| crystal | symmetry | case | functional | result |
|---|---|---|---|---|
| (11-20)-oriented trigonal Bi1 H1 Sr1 Zn1 surface | P3m1, no. 156 | 9.0 Å slab | HSE | surface energy σ 0.5 J m⁻² |
| (10-10)-oriented hexagonal In1 Sb2 Ti6 surface | P-62m, no. 189 | 6.3 Å slab | r²SCAN | nearest-neighbor distance averaged over all atoms 2.779 angstrom; geometric slab thickness excluding atomic radii 4.310 angstrom; smallest interatomic separation 2.738 angstrom |
| monoclinic As3 B2 In2 P1 | Cm, no. 8 | - | PET-OMat-S (machine-learned potential) | atomic volume 20 Å³/atom |
| tetragonal Ba1 La1 O6 Ti2 | P4/mmm, no. 123 | Sr_Ba center, 1 of 4 replaced | r²SCAN | a-axis length 3.960 angstrom; c 7.885 angstrom; ⟨dNN⟩ (dopant site, 12-fold coordination) 2.828 angstrom; relative change in volume per atom -0.751 % |